Relaxed structures from a DFT study of Ge on B's site at the As core of the 90° Shockley partial in BAs (F-43m)

They can include metastable forms and reference structures, such as a clean host or a free molecule. Learned potentials proposed many of the starting structures, and made any amorphous part.

The defect in the dipole's cell (As288B287Ge, charge -2, net moment 1 μB), relaxed in r2SCAN:
576
Lattice="16.5858 -16.6472 0.0114 18.557 16.6472 -0.0169 0 0 13.5337" pbc="T T T"
As 17.35 -14.21 0.03
B 19.255 -13.496 0.03
As 13.298 -11.443 0.014
As 19.161 -11.426 0.021
B 15.249 -10.737 0.022
B 21.074 -10.705 0.014
As 15.21 -8.654 0.016
As 21.04 -8.655 0.011
B 17.166 -7.965 0.016
As 17.179 -5.889 0.016
As 22.973 -5.933 0.003
B 24.911 -5.299 0.017
B 7.256 -5.169 0.01
B 13.264 -5.174 0.011
B 19.139 -5.202 0.013
As 24.933 -3.274 0.016
As 30.628 -3.187 0.016
As 7.192 -3.078 0.006
As 13.34 -3.087 0.013
As 19.216 -3.129 0.016
B 26.845 -2.599 0.017
B 3.222 -2.431 0.03
B 15.353 -2.415 0.015
B 21.179 -2.448 0.008
As 21.35 -0.373 0.002
As 32.356 -0.392 0.008
As 15.566 -0.339 0.029
B 30.4 0.235 0.002
B 17.548 0.349 0.015
B 1.019 0.35 0.048
As 17.782 2.423 0.014
As 6.499 2.49 0.01
As 12.063 2.557 0.026
B 19.77 3.115 0.011
B 32.004 3.128 -0.005
B 13.997 3.182 0.012
As 25.829 5.116 -0.007
As 14.074 5.233 0.008
As 19.882 5.19 0.009
B 16.017 5.908 0.007
B 21.866 5.872 0.009
As 16.05 7.97 0.006
As 21.902 7.958 0.007
B 12.191 8.649 0.003
B 17.993 8.662 0.005
B 23.872 8.651 0.005
As 12.179 10.69 0.008
As 17.976 10.732 0.004
As 23.859 10.748 0.003
B 14.098 11.402 0.001
B 19.916 11.431 0.005
As 19.844 13.506 0.008
B 15.947 14.174 0.001
As 3.01 -0.339 0.076
B 6.75 0.394 0.082
B 11.602 0.573 0.301
B 9.952 0.568 0.997
As 9.33 2.544 1.529
As 10.304 -3.006 1.593
B 7.368 5.972 1.645
As 14.436 -14.23 1.718
B 16.354 -13.505 1.72
As 16.248 -11.431 1.713
As 22.047 -11.395 1.696
B 12.287 -10.756 1.71
B 18.18 -10.731 1.711
As 12.251 -8.651 1.702
As 18.141 -8.66 1.707
As 23.935 -8.645 1.679
B 8.285 -7.962 1.708
B 14.224 -7.958 1.71
B 20.079 -7.964 1.704
B 25.879 -7.997 1.695
As 25.876 -5.969 1.7
As 14.234 -5.868 1.71
As 20.09 -5.901 1.705
As 8.289 -5.837 1.698
B 27.8 -5.281 1.711
B 16.214 -5.191 1.71
B 22.035 -5.226 1.698
B 10.28 -5.125 1.652
As 22.094 -3.163 1.701
As 27.796 -3.239 1.716
As 4.249 -3.105 1.722
As 16.292 -3.112 1.715
B 24.04 -2.515 1.702
B 29.689 -2.49 1.709
B 6.203 -2.365 1.734
B 12.385 -2.353 1.687
B 18.277 -2.427 1.711
As 18.453 -0.351 1.717
As 24.139 -0.436 1.699
As 29.409 -0.43 1.71
B 26.132 0.195 1.74
B 20.437 0.334 1.705
B 33.258 0.33 1.705
B 14.688 0.366 1.731
As 26.457 2.209 1.713
As 14.894 2.443 1.706
As 20.717 2.404 1.704
As 3.654 2.454 1.714
Ge 28.803 2.868 1.702
B 16.855 3.128 1.707
B 22.753 3.071 1.701
B 5.527 3.197 1.693
B 11.179 3.311 1.687
As 16.96 5.2 1.7
As 22.844 5.16 1.7
As 11.205 5.314 1.692
As 28.823 5.285 1.696
B 24.848 5.825 1.702
B 13.142 5.943 1.695
B 18.923 5.892 1.7
As 24.873 7.949 1.696
As 13.158 7.98 1.695
As 18.963 7.967 1.698
B 15.089 8.666 1.696
B 20.923 8.661 1.698
As 15.07 10.722 1.695
As 20.91 10.744 1.698
B 16.996 11.42 1.695
B 22.865 11.454 1.697
As 16.926 13.485 1.694
B 18.838 14.196 1.697
As 18.639 16.288 1.705
As 12.726 -0.281 1.771
B 3.981 0.374 1.778
As 6.044 -0.265 1.874
As 9.847 -0.236 3.031
B 9.405 -2.298 3.294
B 8.355 3.281 3.252
As 8.335 5.303 3.314
As 17.352 -14.208 3.415
B 19.256 -13.491 3.413
As 13.301 -11.445 3.407
As 19.161 -11.425 3.403
B 15.251 -10.738 3.403
B 21.078 -10.718 3.395
As 9.27 -8.662 3.412
As 15.212 -8.657 3.401
As 21.042 -8.661 3.393
B 17.167 -7.966 3.399
B 22.972 -7.975 3.378
B 11.252 -7.95 3.392
As 17.182 -5.891 3.399
As 22.974 -5.935 3.387
As 11.258 -5.831 3.373
B 24.914 -5.303 3.385
B 13.253 -5.158 3.403
B 19.14 -5.202 3.397
B 7.308 -5.11 3.401
As 24.929 -3.279 3.389
As 30.637 -3.188 3.396
As 13.307 -3.062 3.413
As 19.219 -3.13 3.399
As 7.299 -2.973 3.397
B 26.842 -2.601 3.426
B 3.204 -2.435 3.407
B 15.335 -2.407 3.412
B 21.18 -2.449 3.397
As 21.342 -0.374 3.402
As 32.373 -0.39 3.407
As 2.985 -0.342 3.424
B 30.419 0.239 3.391
B 23.304 0.272 3.414
B 1.012 0.351 3.407
B 11.788 0.397 3.447
B 17.537 0.352 3.426
As 23.664 2.342 3.435
As 17.783 2.425 3.401
As 12.026 2.485 3.374
As 6.477 2.559 3.399
B 13.973 3.146 3.394
B 19.773 3.116 3.397
B 32.007 3.127 3.407
As 25.83 5.115 3.413
As 14.062 5.212 3.387
As 19.885 5.194 3.392
B 16.01 5.896 3.39
B 21.872 5.878 3.391
B 27.823 5.869 3.418
B 10.254 5.975 3.376
As 10.254 7.998 3.383
As 16.045 7.961 3.387
As 21.91 7.969 3.388
B 12.194 8.655 3.385
B 17.989 8.656 3.389
B 23.888 8.67 3.387
As 12.184 10.692 3.387
As 17.973 10.727 3.388
As 23.886 10.782 3.385
B 14.103 11.402 3.389
B 19.91 11.426 3.388
As 19.835 13.501 3.388
B 15.955 14.175 3.391
As 15.538 -0.332 3.451
B 25.748 2.985 3.469
As 26.624 -0.597 3.572
As 30.137 2.291 3.565
B 6.933 0.563 3.7
B 8.575 0.56 4.407
As 9.193 2.525 4.93
As 10.291 -3.005 5.045
As 24.296 -0.536 5.014
B 7.375 5.959 5.031
As 14.451 -14.226 5.122
B 16.365 -13.504 5.114
As 16.248 -11.431 5.1
As 22.044 -11.387 5.094
B 12.289 -10.751 5.094
B 18.181 -10.731 5.096
As 12.256 -8.656 5.083
As 18.14 -8.661 5.092
As 23.939 -8.648 5.065
B 8.282 -7.958 5.1
B 14.224 -7.96 5.09
B 20.078 -7.967 5.086
B 25.875 -7.982 5.082
As 25.871 -5.952 5.087
As 14.238 -5.873 5.089
As 20.09 -5.906 5.088
As 8.287 -5.84 5.092
B 27.808 -5.302 5.093
B 16.218 -5.193 5.091
B 22.032 -5.232 5.08
B 10.274 -5.125 5.071
As 27.796 -3.274 5.101
As 22.094 -3.178 5.085
As 4.229 -3.123 5.09
As 16.301 -3.116 5.094
B 24.033 -2.553 5.077
B 29.667 -2.516 5.089
B 6.162 -2.369 5.087
B 18.286 -2.427 5.092
B 12.336 -2.347 5.126
As 18.478 -0.352 5.103
As 29.521 -0.432 5.079
B 20.45 0.339 5.094
B 33.288 0.335 5.097
B 3.857 0.37 5.13
As 26.99 2.317 5.109
As 14.878 2.442 5.096
As 20.708 2.411 5.095
As 3.65 2.46 5.096
B 16.85 3.124 5.091
B 22.719 3.09 5.101
B 28.972 3.072 5.134
B 5.531 3.216 5.095
B 11.13 3.182 5.061
As 11.177 5.241 5.062
As 16.958 5.199 5.085
As 22.837 5.173 5.087
As 28.888 5.165 5.085
B 24.84 5.849 5.089
B 13.121 5.908 5.075
B 18.923 5.888 5.084
As 13.146 7.959 5.075
As 18.962 7.964 5.081
As 24.868 7.959 5.082
B 15.084 8.648 5.077
B 20.921 8.655 5.081
As 15.071 10.705 5.075
As 20.906 10.737 5.079
B 16.996 11.416 5.081
B 22.858 11.441 5.077
As 16.931 13.486 5.082
B 18.847 14.197 5.085
As 18.672 16.291 5.097
As 5.807 -0.286 5.178
As 12.492 -0.257 5.248
B 27.548 0.278 5.151
B 14.569 0.373 5.155
As 8.68 -0.265 6.41
B 9.136 -2.328 6.669
B 23.403 0.288 6.737
B 8.352 3.261 6.663
As 8.326 5.288 6.718
As 17.358 -14.207 6.806
B 19.261 -13.494 6.8
As 13.295 -11.45 6.789
As 19.164 -11.423 6.789
B 15.247 -10.739 6.79
B 21.077 -10.701 6.782
As 9.281 -8.684 6.784
As 15.208 -8.657 6.785
As 21.045 -8.649 6.778
B 11.256 -7.966 6.772
B 17.165 -7.964 6.784
B 22.977 -7.963 6.761
As 11.271 -5.857 6.754
As 17.181 -5.888 6.784
As 22.985 -5.918 6.77
B 24.926 -5.269 6.781
B 7.255 -5.167 6.781
B 13.263 -5.175 6.78
B 19.143 -5.2 6.781
As 24.959 -3.228 6.782
As 30.64 -3.212 6.772
As 7.192 -3.076 6.775
As 13.34 -3.088 6.782
As 19.225 -3.126 6.784
B 26.891 -2.6 6.803
B 3.222 -2.431 6.799
B 15.353 -2.415 6.784
B 21.194 -2.444 6.776
As 21.399 -0.372 6.762
As 32.355 -0.376 6.779
As 3.013 -0.339 6.848
As 15.568 -0.339 6.799
B 17.552 0.35 6.788
B 30.394 0.277 6.781
B 1.026 0.352 6.823
B 6.75 0.394 6.849
As 17.783 2.423 6.785
As 23.727 2.352 6.753
As 30.003 2.356 6.814
As 6.5 2.49 6.777
As 12.062 2.557 6.793
B 25.821 2.997 6.762
B 19.77 3.114 6.786
B 31.95 3.119 6.787
B 13.996 3.183 6.778
As 25.846 5.117 6.762
As 14.073 5.234 6.773
As 19.883 5.19 6.779
B 27.84 5.836 6.769
B 16.016 5.909 6.774
B 21.868 5.872 6.78
B 10.252 5.953 6.751
As 10.253 7.984 6.756
As 16.05 7.969 6.772
As 21.902 7.958 6.776
B 12.194 8.641 6.766
B 17.993 8.662 6.773
B 23.872 8.651 6.775
As 12.184 10.676 6.771
As 17.977 10.731 6.773
As 23.859 10.749 6.771
B 14.105 11.384 6.762
B 19.916 11.431 6.773
As 19.845 13.506 6.777
B 15.945 14.18 6.767
As 27.068 -0.592 6.921
B 11.601 0.573 7.068
B 9.951 0.568 7.763
As 9.33 2.544 8.296
As 23.935 -8.645 8.446
B 10.28 -5.125 8.419
As 10.304 -3.006 8.36
As 29.441 -0.522 8.411
B 7.368 5.972 8.412
As 14.427 -14.222 8.486
B 16.351 -13.503 8.488
As 16.248 -11.43 8.48
As 22.048 -11.394 8.463
B 12.261 -10.788 8.477
B 18.182 -10.729 8.478
As 12.239 -8.676 8.469
As 18.143 -8.658 8.474
B 8.29 -7.967 8.474
B 14.214 -7.97 8.477
B 20.083 -7.959 8.471
B 25.876 -7.997 8.46
As 25.874 -5.969 8.466
As 14.231 -5.875 8.477
As 20.099 -5.894 8.471
As 8.29 -5.84 8.465
B 27.807 -5.321 8.481
B 16.213 -5.193 8.477
B 22.046 -5.213 8.465
As 27.808 -3.3 8.496
As 4.249 -3.105 8.49
As 16.294 -3.113 8.482
As 22.118 -3.146 8.469
B 29.7 -2.553 8.465
B 24.072 -2.488 8.473
B 6.203 -2.364 8.501
B 12.384 -2.353 8.454
B 18.283 -2.426 8.477
As 18.474 -0.352 8.482
As 24.231 -0.402 8.465
As 12.725 -0.282 8.538
B 20.475 0.334 8.471
B 26.215 0.274 8.522
B 33.251 0.337 8.475
B 3.985 0.375 8.547
B 14.686 0.367 8.498
As 26.742 2.297 8.485
As 14.892 2.444 8.472
As 20.735 2.405 8.47
As 3.66 2.454 8.482
B 28.876 2.965 8.467
B 16.851 3.129 8.473
B 22.776 3.068 8.469
B 5.531 3.197 8.46
B 11.178 3.31 8.453
As 28.833 5.106 8.462
As 16.959 5.201 8.467
As 22.854 5.159 8.466
As 11.205 5.314 8.459
B 24.859 5.826 8.468
B 13.142 5.941 8.462
B 18.922 5.893 8.467
As 24.876 7.947 8.463
As 13.158 7.977 8.463
As 18.962 7.967 8.465
B 15.089 8.662 8.463
B 20.922 8.662 8.465
As 15.071 10.716 8.463
As 20.91 10.744 8.466
B 16.994 11.421 8.463
B 22.865 11.454 8.465
As 16.921 13.489 8.462
B 18.835 14.198 8.466
As 18.634 16.29 8.476
As 6.046 -0.264 8.642
As 9.846 -0.236 9.798
B 8.355 3.281 10.019
B 22.973 -7.972 10.144
As 11.257 -5.835 10.138
B 9.405 -2.298 10.06
B 30.325 0.28 10.131
As 29.989 2.358 10.121
As 12.025 2.485 10.141
B 31.943 3.113 10.148
As 8.335 5.303 10.081
B 10.253 5.973 10.142
As 10.253 7.996 10.15
As 17.357 -14.207 10.175
B 19.26 -13.49 10.177
As 13.293 -11.455 10.166
As 19.162 -11.424 10.169
B 15.245 -10.743 10.169
B 21.079 -10.716 10.162
As 9.28 -8.685 10.162
As 15.209 -8.661 10.166
As 21.044 -8.659 10.16
B 11.251 -7.955 10.154
B 17.165 -7.967 10.165
As 17.183 -5.891 10.165
As 22.977 -5.93 10.154
B 24.915 -5.294 10.152
B 13.252 -5.16 10.168
B 19.143 -5.199 10.163
B 7.308 -5.108 10.164
As 24.945 -3.265 10.16
As 30.635 -3.201 10.17
As 13.307 -3.063 10.178
As 19.227 -3.127 10.164
As 7.299 -2.973 10.162
B 26.862 -2.603 10.178
B 3.203 -2.435 10.173
B 15.335 -2.407 10.176
B 21.193 -2.443 10.162
As 21.385 -0.37 10.174
As 32.321 -0.377 10.154
As 2.985 -0.342 10.19
As 15.54 -0.332 10.213
B 23.367 0.283 10.188
B 1.011 0.352 10.173
B 11.787 0.398 10.213
B 17.541 0.351 10.185
As 23.717 2.347 10.185
As 17.783 2.425 10.163
As 6.478 2.559 10.166
B 25.817 2.997 10.198
B 13.972 3.146 10.161
B 19.772 3.115 10.155
As 25.844 5.115 10.178
As 14.061 5.213 10.155
As 19.886 5.193 10.155
B 27.84 5.834 10.156
B 16.009 5.897 10.158
B 21.873 5.877 10.153
As 16.044 7.962 10.156
As 21.91 7.968 10.153
B 12.196 8.645 10.156
B 17.988 8.657 10.156
B 23.888 8.669 10.151
As 12.185 10.677 10.162
As 17.971 10.728 10.155
As 23.887 10.782 10.151
B 14.102 11.392 10.159
B 19.909 11.427 10.155
As 19.833 13.501 10.155
B 15.941 14.182 10.155
As 26.686 -0.587 10.285
B 6.934 0.563 10.467
B 8.575 0.56 11.175
As 9.194 2.525 11.697
As 12.256 -8.656 11.846
As 23.937 -8.651 11.831
B 8.282 -7.958 11.846
B 25.874 -7.985 11.847
As 8.287 -5.84 11.85
B 22.031 -5.232 11.848
B 10.274 -5.125 11.834
As 10.292 -3.005 11.81
As 29.48 -0.436 11.846
B 20.446 0.34 11.85
As 20.706 2.411 11.847
B 22.717 3.09 11.838
B 28.968 3.076 11.806
B 11.13 3.182 11.829
As 11.177 5.241 11.83
As 22.837 5.172 11.847
As 28.887 5.167 11.841
B 24.839 5.849 11.847
B 13.121 5.908 11.846
B 18.923 5.888 11.848
B 7.374 5.958 11.798
As 13.146 7.958 11.847
As 18.962 7.963 11.847
As 24.868 7.959 11.845
B 15.083 8.651 11.848
B 20.921 8.655 11.846
As 15.068 10.709 11.849
As 20.906 10.737 11.845
B 16.993 11.419 11.846
B 22.858 11.441 11.843
As 16.926 13.488 11.846
B 18.843 14.197 11.849
As 14.444 -14.227 11.85
B 16.361 -13.506 11.862
As 16.246 -11.433 11.862
As 22.043 -11.388 11.861
B 12.288 -10.751 11.854
B 18.179 -10.733 11.862
As 18.139 -8.662 11.857
B 14.224 -7.96 11.855
B 20.077 -7.968 11.852
As 25.868 -5.957 11.853
As 14.238 -5.873 11.854
As 20.089 -5.906 11.854
B 27.804 -5.302 11.861
B 16.218 -5.193 11.856
As 27.785 -3.274 11.866
As 22.093 -3.177 11.852
As 4.229 -3.124 11.856
As 16.301 -3.117 11.857
B 24.034 -2.56 11.855
B 29.654 -2.514 11.853
B 6.162 -2.369 11.853
B 18.286 -2.427 11.855
B 12.336 -2.347 11.891
As 24.303 -0.539 11.868
As 18.476 -0.352 11.861
As 5.807 -0.286 11.944
B 27.539 0.287 11.883
B 33.263 0.333 11.852
B 3.858 0.37 11.895
B 14.569 0.373 11.918
As 26.989 2.322 11.86
As 14.878 2.442 11.861
As 3.65 2.459 11.861
B 16.85 3.123 11.854
B 5.53 3.215 11.862
As 16.958 5.199 11.85
As 18.658 16.29 11.853
As 12.492 -0.257 12.013
As 8.681 -0.265 13.177
B 9.137 -2.328 13.435
As 30.133 2.289 13.371
B 8.351 3.261 13.43
As 9.271 -8.661 13.535
B 11.257 -7.961 13.533
B 22.97 -7.973 13.527
As 11.271 -5.853 13.519
As 26.619 -0.591 13.463
B 23.323 0.273 13.505
As 23.666 2.343 13.502
B 25.746 2.987 13.487
As 8.326 5.288 13.485
B 27.821 5.87 13.508
B 10.252 5.954 13.518
As 10.253 7.985 13.523
